1. Si2CN4 (100) [Aea2] with a SiO2 (100) [P41212] overlayer: r²SCAN+rVV10 with HSE06 band edges VBO (SiO2 relative to Si2CN4) -1.62 eV, CBO (SiO2 relative to Si2CN4) 0.162 eV
2. Cd0.875Zn0.125Se–Mg0.625Cd0.375Se heterointerface, (001) orientation, at the in-plane lattice constant of Cd0.875Zn0.125Se: HSE06 + spin-orbit coupling CBO (Mg0.625Cd0.375Se relative to Cd0.875Zn0.125Se) 0.663 eV, VBO (Cd0.875Zn0.125Se relative to Mg0.625Cd0.375Se) 0.423 eV, calculated energy gap of Cd0.875Zn0.125Se 1.45 eV, calculated energy gap of Mg0.625Cd0.375Se 2.54 eV
3. CdTe (100) [F-43m] with a CaHI (001) [P4/nmm] overlayer: r²SCAN+rVV10 with HSE06 band edges VBO (CaHI relative to CdTe) -1.62 eV, CBO (CaHI relative to CdTe) 1.01 eV
4. monoclinic ordered TiGe0.25Si0.75 (space group P21/m): r²SCAN bulk modulus B_0 150 GPa
5. ZnS (111)A [F-43m] covered by TiTe2 (0001) [P-3m1]: r²SCAN+rVV10 closest atomic contact across the interface 2.96 angstrom, interfacial dipole shift -0.367 eV
6. Cmcm ZrSi2(010) on Pmc21 AlGaN2(100) [wurtzite (11-20)]: r²SCAN+rVV10 closest atomic contact across the interface 2.16 angstrom, interfacial dipole shift -0.568 eV
7. Pm-3m NiAl(110) on Fm-3m CaO(100): r²SCAN+rVV10 (remark: this method failed a lab check: work of separation) W_sep 0.848 J/m²
8. Zn2PN3 (100) [Cmc21] covered by GeO2 (10-10) [P3121]: r²SCAN+rVV10 closest atomic contact across the interface 1.85 angstrom
9. Ga0.3125In0.6875As–Al0.4375In0.5625As heterointerface, (001) orientation, at the in-plane lattice constant of In0.625Al0.375As: HSE06 + spin-orbit coupling CBO (Al0.4375In0.5625As relative to Ga0.3125In0.6875As) 0.545 eV, VBO (Ga0.3125In0.6875As relative to Al0.4375In0.5625As) 0.233 eV, calculated energy gap of Ga0.3125In0.6875As 0.464 eV, calculated energy gap of Al0.4375In0.5625As 1.24 eV
10. PbS (100) [Fm-3m] with an Ar (100) [Fm-3m] overlayer: r²SCAN+rVV10 with HSE06 band edges VBO (Ar relative to PbS) -6.58 eV, CBO (Ar relative to PbS) 3.38 eV
11. tetragonal Ta3W2SiB2 (100) (space group I4cm): r²SCAN E_surf 3.41 J/m²
12. KBrO3 (11-20) [R3m] with a Mg2Si (111) [Fm-3m] overlayer: r²SCAN+rVV10 with HSE06 band edges VBO (Mg2Si relative to KBrO3) 3.48 eV, CBO (Mg2Si relative to KBrO3) -0.763 eV
13. Sr4As2O (001) [I4/mmm] with a NaH (100) [Fm-3m] overlayer: r²SCAN+rVV10 with HSE06 band edges VBO (NaH relative to Sr4As2O) -1.54 eV, CBO (NaH relative to Sr4As2O) 1.61 eV
14. Nb (110)/NaTaO3 (120) (orthorhombic perovskite type) interface: r²SCAN+rVV10 equilibrium interfacial distance d_0 1.27 angstrom
15. GaSb (110) [F-43m] covered by Cu (110) [Fm-3m]: r²SCAN+rVV10 closest atomic contact across the interface 2.45 angstrom, interfacial dipole shift 0.250 eV
16. In6WO12 (12-3-1) [R-3] covered by CoSn2 (101) [I4/mcm]: r²SCAN+rVV10 with HSE06 band edges (remark: this method failed a lab check: a barrier's change between two metals on one substrate) n-type barrier height 0.460 eV, p-type barrier height 3.26 eV
17. InAs/In0.625Ga0.375As on In0.75Al0.25As(001): HSE06 + spin-orbit coupling CBO (In0.625Ga0.375As relative to InAs) 0.0690 eV, VBO (InAs relative to In0.625Ga0.375As) 0.0365 eV, calculated energy gap of InAs 0.316 eV, calculated energy gap of In0.625Ga0.375As 0.421 eV
18. Gd2Ti2O7 (100) [Fd-3m] covered by CaMnO3 (010) [Pnma]: r²SCAN+rVV10 W_sep 1.77 J/m², closest atomic contact across the interface 1.78 angstrom, interfacial dipole shift 0.343 eV
19. orthorhombic CaHfO3 (space group Pnma): r²SCAN shear modulus 101 GPa, elastic modulus 253 GPa
20. In0.375Ga0.625As0.375Sb0.625–Al0.8125In0.1875As heterointerface, (001) orientation, at the in-plane lattice constant of InP: HSE06 + spin-orbit coupling CBO (Al0.8125In0.1875As relative to In0.375Ga0.625As0.375Sb0.625) 0.364 eV, VBO (In0.375Ga0.625As0.375Sb0.625 relative to Al0.8125In0.1875As) 1.03 eV, calculated energy gap of In0.375Ga0.625As0.375Sb0.625 0.362 eV, calculated energy gap of Al0.8125In0.1875As 1.75 eV
21. Er2RuIr (space group P4/mmm), (111) surface: r²SCAN workfunction 3.66 eV
22. CdTe (100) [F-43m] covered by CuAlO2 (01-12) [R-3m]: r²SCAN+rVV10 W_sep 0.412 J/m², closest atomic contact across the interface 2.39 angstrom, interfacial dipole shift -0.498 eV
23. HfS2 (0001) [P-3m1] covered by MgF2 (110) [P42/mnm], coincidence cell 2: r²SCAN+rVV10 W_sep 0.235 J/m², closest atomic contact across the interface 2.94 angstrom, interfacial dipole shift 0.0668 eV
24. La13P12Br3 (space group I4/m): r²SCAN+rVV10 ΔH_f -1.74 eV atom⁻¹